Q: What does MACE-MPA-0 (machine-learned potential) give for Fe$_{3}$AlInSi$_{3}$ (P-1, #2) (-2% biaxial strain in the (001) plane)?
A: The average volume per atom is 12.6 Å³/atom.